{"formula": "YBi(PO4)2", "sg": "I-4m2", "case": "electrons in the conduction band", "xc": "r2SCAN with spin–orbit coupling", "Seebeck coefficient α for a doping density of 1e+18/cm³ at 300 K [uV/K]": -610, "Seebeck coefficient α for a doping density of 1e+19/cm³ at 300 K [uV/K]": -413, "Seebeck coefficient α for a doping density of 1e+20/cm³ at 300 K [uV/K]": -224, "Seebeck coefficient α for a doping density of 1e+21/cm³ at 300 K [uV/K]": -97}
{"formula": "LiLaP4O12", "sg": "C2/c", "case": "electrons", "xc": "r2SCAN with spin–orbit coupling", "remark": "The electrons are so heavy that they may hop rather than move in bands, which the calculation assumes", "Seebeck coefficient α for a doping density of 1e+18/cm³ at 300 K [uV/K]": -855, "Seebeck coefficient α for a doping density of 1e+19/cm³ at 300 K [uV/K]": -657, "Seebeck coefficient α for a doping density of 1e+20/cm³ at 300 K [uV/K]": -458, "Seebeck coefficient α for a doping density of 1e+21/cm³ at 300 K [uV/K]": -257}
{"formula": "BaAs2F8", "sg": "C2/m", "case": "free holes", "xc": "r2SCAN with spin–orbit coupling", "Seebeck coefficient α for a doping density of 1e+18/cm³ at 300 K [uV/K]": 708, "Seebeck coefficient α for a doping density of 1e+19/cm³ at 300 K [uV/K]": 510, "Seebeck coefficient α for a doping density of 1e+20/cm³ at 300 K [uV/K]": 314, "Seebeck coefficient α for a doping density of 1e+21/cm³ at 300 K [uV/K]": 132}
{"formula": "BaAg2SnSe4", "sg": "I222", "case": "electrons", "xc": "HSE06 with spin–orbit coupling", "Seebeck coefficient α for a doping density of 1e+18/cm³ at 300 K [uV/K]": -327, "Seebeck coefficient α for a doping density of 1e+19/cm³ at 300 K [uV/K]": -148, "Seebeck coefficient α for a doping density of 1e+20/cm³ at 300 K [uV/K]": -48}
{"formula": "Zr2TiO6", "sg": "P42/mnm", "case": "free holes", "xc": "r2SCAN with spin–orbit coupling", "Seebeck coefficient α for a doping density of 1e+18/cm³ at 300 K [uV/K]": 582, "Seebeck coefficient α for a doping density of 1e+19/cm³ at 300 K [uV/K]": 385, "Seebeck coefficient α for a doping density of 1e+20/cm³ at 300 K [uV/K]": 196, "Seebeck coefficient α for a doping density of 1e+21/cm³ at 300 K [uV/K]": 55}
{"formula": "CuInTeS", "sg": "Cc", "case": "holes", "xc": "r2SCAN with spin–orbit coupling", "remark": "The undoped crystal's own electrons and holes change the coefficient by 10 μV/K or more up to 10¹⁸ per cm³ at 600 K and up to 10¹⁹ at 900 K, and the second set's often at heavier doping and lower temperature too. Those values, of which some even have their sign reversed, hang on the gap, and on giving electrons and holes the same relaxation time. r2SCAN usually makes a gap too narrow. HSE06 gives these bands a gap of 1.00 eV", "Seebeck coefficient α for a doping density of 1e+18/cm³ at 300 K [uV/K]": 498, "Seebeck coefficient α for a doping density of 1e+19/cm³ at 300 K [uV/K]": 308, "Seebeck coefficient α for a doping density of 1e+20/cm³ at 300 K [uV/K]": 154, "Seebeck coefficient α for a doping density of 1e+21/cm³ at 300 K [uV/K]": 65}
{"formula": "LaYO2(O2)", "sg": "Cm", "case": "electrons in the conduction band", "xc": "r2SCAN with spin–orbit coupling", "Seebeck coefficient α for a doping density of 1e+18/cm³ at 300 K [uV/K]": -631, "Seebeck coefficient α for a doping density of 1e+19/cm³ at 300 K [uV/K]": -433, "Seebeck coefficient α for a doping density of 1e+20/cm³ at 300 K [uV/K]": -241, "Seebeck coefficient α for a doping density of 1e+21/cm³ at 300 K [uV/K]": -96}
{"formula": "Zn2SnSiP4", "sg": "I-4", "case": "electrons", "xc": "HSE06 with spin–orbit coupling", "Seebeck coefficient α for a doping density of 1e+18/cm³ at 300 K [uV/K]": -410, "Seebeck coefficient α for a doping density of 1e+19/cm³ at 300 K [uV/K]": -223, "Seebeck coefficient α for a doping density of 1e+20/cm³ at 300 K [uV/K]": -104, "Seebeck coefficient α for a doping density of 1e+21/cm³ at 300 K [uV/K]": -52}
{"formula": "α-ZnCl2", "case": "free holes", "xc": "r2SCAN with spin–orbit coupling", "Seebeck coefficient α for a doping density of 1e+18/cm³ at 300 K [uV/K]": 661, "Seebeck coefficient α for a doping density of 1e+19/cm³ at 300 K [uV/K]": 464, "Seebeck coefficient α for a doping density of 1e+20/cm³ at 300 K [uV/K]": 275, "Seebeck coefficient α for a doping density of 1e+21/cm³ at 300 K [uV/K]": 124}
{"formula": "ordered Mg0.5Hg0.5Se", "sg": "Pmn21", "case": "electrons in the conduction band", "xc": "r2SCAN with spin–orbit coupling", "Seebeck coefficient α for a doping density of 1e+18/cm³ at 300 K [uV/K]": -234, "Seebeck coefficient α for a doping density of 1e+19/cm³ at 300 K [uV/K]": -84, "Seebeck coefficient α for a doping density of 1e+20/cm³ at 300 K [uV/K]": -24}
{"formula": "Y2Ti2O5S2", "sg": "I4/mmm", "case": "electrons in the conduction band", "xc": "r2SCAN with spin–orbit coupling", "remark": "The undoped crystal's own electrons and holes change the coefficient by 10 μV/K or more up to 10¹⁸ per cm³ at 900 K, and the second set's often at heavier doping and lower temperature too. Those values hang on the gap, and on giving electrons and holes the same relaxation time. r2SCAN usually makes a gap too narrow. HSE06 gives these bands a gap of 1.91 eV", "Seebeck coefficient α for a doping density of 1e+18/cm³ at 300 K [uV/K]": -569, "Seebeck coefficient α for a doping density of 1e+19/cm³ at 300 K [uV/K]": -372, "Seebeck coefficient α for a doping density of 1e+20/cm³ at 300 K [uV/K]": -178, "Seebeck coefficient α for a doping density of 1e+21/cm³ at 300 K [uV/K]": -32}
{"formula": "BeZnGe2As4", "sg": "I-4", "case": "holes", "xc": "r2SCAN with spin–orbit coupling", "remark": "The undoped crystal's own electrons and holes change the coefficient by 10 μV/K or more up to 10¹⁸ per cm³ at 900 K, and the second set's often at heavier doping and lower temperature too. Those values hang on the gap, and on giving electrons and holes the same relaxation time. r2SCAN usually makes a gap too narrow. HSE06 gives these bands a gap of 1.20 eV", "Seebeck coefficient α for a doping density of 1e+18/cm³ at 300 K [uV/K]": 428, "Seebeck coefficient α for a doping density of 1e+19/cm³ at 300 K [uV/K]": 242, "Seebeck coefficient α for a doping density of 1e+20/cm³ at 300 K [uV/K]": 100, "Seebeck coefficient α for a doping density of 1e+21/cm³ at 300 K [uV/K]": 37}